Calculated properties

Crystal; Space group; Case; Functional; Remark; Result
CoGa5; I4/mcm; neutral Co vacancy, 24-atom cell, Co-rich; DFT-LDA; doubtful: it includes the strain energy of another functional's geometry; E_form 1.70 eV
Sr2GdO4; Pbam; (100) surface, 6.1 Å film; HSE06 hybrid DFT; doubtful: the cells may be in different spin or electronic states, so their differences needn't come from the stated change; electron affinity 4.76 eV
orthorhombic PtMgSi; #62; Sb at the Si position (Sb_Si), 1 in every 16 substituted; vdW-DF-cx; doubtful: it includes the strain energy of another functional's geometry; substitution energy 0.87 eV
triclinic Zn2HgCd3Te6; #1; neutral Te vacancy (V_Te) (site 6 of 6), 36-atom simulation cell; HSE06 hybrid DFT; -; "average nearest-neighbor outward relaxation at the defect site -0.121 Å; largest host-atom relaxation distance 1.820 Å"